Computed values

GGA-PBE run on (001) rutile hafnium oxide surface, 6.4 Å film finished: conduction band minimum below the vacuum level = 2.3 eV; vs experimental value: HfO2 (phase not stated): electron affinity = 2.5 eV
HSE06@PBE run on (11-20) Mg2SSe surface (No. 160), 6.1 Å film finished: conduction band minimum below the vacuum level = 2.8 eV